Simulation summary

GeO8Si3 [Cmmm, orthorhombic], -0.8% biaxial strain in the (001) plane
functional: PBE
directionally averaged hole effective mass (harmonic mean): 1.249 m_0

GePd2Si [Pmma, orthorhombic]
functional: PBE
density ρ: 8.499 g cm⁻³
average nearest-neighbor distance: 2.556 Å
length of lattice vector a: 4.887 Å
cell length b: 4.888 Å
lattice constant c: 5.129 Å
mean Pd-site bond distance (CN = 6): 2.587 Å

alpha-BaO8P2Sn, -4.5% uniaxial strain along [010]
functional: PBE
remark: without LO-TO splitting
ω_max(Γ): 1140 cm⁻¹

intermetallic NiAg2Zn [P4/mmm, tetragonal]
functional: MACE-MPA-0 (machine-learned potential)
remark: without LO-TO splitting
ω_max(Γ): 186 cm⁻¹

PdPtTe2 [Pmmm], +1.5% uniaxial strain along [001]
functional: PBE
mean atomic volume: 28.1 Å³ per atom

zinc-blende gallium phosphide, -1% biaxial strain in the (001) plane
functional: PBE
ΔE vs. the undeformed cell: 1.929 meV per atom
average in-plane stress (tensile positive): -1.385 GPa

La4N2O3 [Pnnm, orthorhombic]
functional: PBE
mean atomic volume: 17.8 Å³ per atom

intermetallic AgIn [C2/m, monoclinic]
functional: revPBE
DOS within ~0.2 eV of E_F: 0.336 states/eV per atom
mean Fermi speed: 11.89 10⁵ m/s